Calculated properties

(111) surface of iridium with 25% of its fcc hollows occupied by oxygen in a 2×2 superstructure, surface Ir atom (bonded to 9 Ir, and to Co of the adsorbate; 1.2 Å below the adsorbate-free surface's top heavy atom; one of 2 alike) beside reacted dicobalt hexacarbonyl tert-butylacetylene (split into C10H10Co2O4 (on Ir), CO (on Ir and O) and CO2 (with O from the slab, with no bond to the surface)), 0.98 nm⁻² coverage | r2SCAN+rVV10 (remark: other products may be lower) | minimum Ir–Ir bond length: 2.66 Å | upper end of the Ir–Ir bond-length range: 2.73 Å | length of the Ir-Co bond to the adsorbed species: 3.02 Å